{"compound": "La₂Ni₃IrGe₄", "space_group": "P4mm, no. 99", "system": "neutral antisite Ge on the Ni sublattice (5-fold site), simulation box of 30 atoms", "method": "r²SCAN", "mean outward shift of the defect site's first shell of neighbours [Å]": 0.183, "largest shift of a host atom [Å]": 0.276}